[CAM-B3LYP] Ca3SiO (#74), point defect Ti_{Ca} (11-fold site), 1 out of 18 (remark: doubtful: the moment doesn't fit the electron count, so bands are partly filled on this k-mesh): calculated occupied-unoccupied gap = 0.000 eV, total spin moment m_s of the cell = 1.5 μ_B, highest spin moment of any atom = 1.255 μ_B
[r2SCAN meta-GGA] Ni2Cu2AgCa (#44): transverse elastic wave velocity in the polycrystal = 2.604 km s⁻¹, Debye temperature Θ_D from the average sound velocity = 357.0 K
[r2SCAN meta-GGA] scheelite-type BaWO4 (I41/a), (001) surface, 12.5 Å film: calculated bandgap = 5.00 eV
[SOGGA] Ga4Au3PdCa2 (#21), point defect Cd_{Au} (4-fold site), 1 out of 9: electronic density of states near the Fermi level (within about 0.4 eV) = 0.419 states/eV per atom